| compound | symmetry | case | functional | result |
|---|---|---|---|---|
| RbAg$_{2}$SbTe$_{3}$ | Cm | - | r2SCAN+rVV10 | calculated band gap 0.91 eV |
| SmCrSe3 | Pnma | - | r²SCAN | energy of formation -1.51 eV per atom |
| PbPtCl$_{6}$ | R$\bar{3}$m | - | DD-r2SCANH with spin-orbit coupling | excess of the least direct gap over the band gap by DD-r2SCANH 0.18 eV |
| BaY(BO$_{3}$)(CO$_{3}$) | P2$_{1}$/m | - | r²SCAN | volume 13.0 Å³ per atom |
| NaLuMo$_{2}$O$_{8}$ | P2 | - | r²SCAN | volume 12.3 Å³ per atom |
| NiBO$_{3}$ | R$\bar{3}$ | - | PBE | density 4.59 g/cm³; energy above competing phases 81 meV/atom; cohesive energy 5.57 eV/atom |
| K3W4O12 | P4/mmm | - | PBEsol, at 300 K with vibrations | volume at 300 K with vibrations by PBEsol 12.47 Å³ per atom |
| LaZrF$_{7}$ | Pmmn | - | r2SCAN+rVV10 | density 4.74 g/cm³; cohesive energy 6.02 eV/atom |
| KCu2Mo2Cl9 | P-6 | - | r²SCAN | energy of formation -1.18 eV per atom |
| Li$_{5}$Sn | F$\bar{4}$3m | - | r²SCAN | energy of formation -0.24 eV per atom |
| Mg4S5O18 | P-1 | - | r2SCAN+rVV10 | net moment 0.00 μB per atom |
| HfOF$_{2}$ | I4$_{1}$22 | - | HSE06 | calculated band gap 7.22 eV |
| MnPO$_{4}$ | P2$_{1}$/c | - | r2SCAN+U+rVV10 | energy of formation -2.32 eV per atom |
| NaLaHf$_{2}$O$_{6}$ | R3 | - | HSE06 | calculated band gap 5.74 eV |
| Sr4N2BrF | R-3m | - | r²SCAN | net moment 0.00 μB per atom |
| TiVCl$_{6}$ | R3 | - | r2SCAN+U | net moment 0.38 μB per atom |
| MgRuInSn | P42nm | no spin | r²SCAN | calculated band gap 0.00 eV |
| Heusler Co2TiAl | Fm-3m | - | r²SCAN | volume 12.3 Å³ per atom |
| LiLa$_{2}$FeO$_{6}$ | R$\bar{3}$ | - | r2SCAN+U | largest atomic moment 2.65 μB; magnetisation 0.00 T; lead of parallel spins over the best other order -9 meV per magnetic atom |
| Ni$_{4}$SiAs | Pmn2$_{1}$ | - | r²SCAN | net moment 0.00 μB per atom |
| double perovskite Ca$_{2}$MnReO$_{6}$ | - | - | PBE | net moment 0.35 μB per atom |
| MnNbSbO$_{6}$ | P4$_{2}$nm | - | r2SCAN+U | energy of formation -2.30 eV per atom |
| RaMn$_{2}$O$_{4}$ | Cmmm | - | r²SCAN | largest atomic moment 3.12 μB; magnetisation 0.00 T; lead of parallel spins over the best other order -105 meV per magnetic atom |
| Ni$_{6}$Be$_{3}$Si$_{2}$ | R$\bar{3}$m | compare: mixture | PBE against the same mixture | energy in PBE above the mixture of its competing phases 28 meV per atom |